Computed values

At the r²SCAN level, CoO2H (R-3m) shows a K0 of 236 GPa.
At the r²SCAN level, Zr2CuAl3 (No. 194) (ISPIN = 1) shows a cell volume per atom of 16.8 Å3/atom.
At the r²SCAN+rVV10 level, CsBeVO4 (No. 164) shows a G-modulus of 30 GPa and a Young's modulus E of 75 GPa.
At the an optimally tuned hybrid (PBE-based) level, Cs2PdI4 (No. 123) shows an optimally tuned short-range exact-exchange fraction of 40.6 % and a second central moment of the Wannier function used in the tuning procedure of 2.81 Å².